Compound; Space group; System; Theory; Result
Heusler Ni2ZrAl; -; -; DFT (r2SCAN); room-temperature resistivity 58 μΩ-cm
GaAl2Sb3; No. 9; at T = 600 K; r2SCAN+rVV10; "50% quantile of the κ_L-weighted phonon frequency distribution 34 cm^-1; 90% quantile of the κ_L-weighted phonon frequency distribution 82 cm^-1"